formula; system; theory; result
4H-carborundum; F substitutional on C next to a vanadium substitutional on Si, 4H, q = +3, S = 1/2, C(k) and Si(k) sites, approximately C1 symmetry; HSE06; "combined contribution of all carbon atoms to the net spin magnetisation -0.01 electrons; combined contribution of all fluorine atoms to the net spin magnetisation 0.00 electrons; combined contribution of all silicon atoms to the net spin magnetisation 0.03 electrons; combined contribution of all vanadium atoms to the net spin magnetisation 0.98 electrons"
cubic diamond (carbon); Mo_C, defect charge 0, spin quantum number 1, point symmetry close to -43m (Td); HSE06; "combined contribution of all carbon atoms to the net spin magnetisation 0.53 electrons; combined contribution of all molybdenum atoms to the net spin magnetisation 1.47 electrons"
m-zirconium(IV) oxide; C_O-Y_Zr associate, +2 charge state, spin-1/2, at the O site with 3 Zr neighbors at an average distance of 2.09 Å, near-C1 symmetry; DD-PBE0 on HSE06 geometries; "combined contribution of all carbon atoms to the net spin magnetisation 0.51 electrons; combined contribution of all oxygen atoms to the net spin magnetisation 0.29 electrons; combined contribution of all yttrium atoms to the net spin magnetisation 0.00 electrons; combined contribution of all zirconium atoms to the net spin magnetisation 0.20 electrons"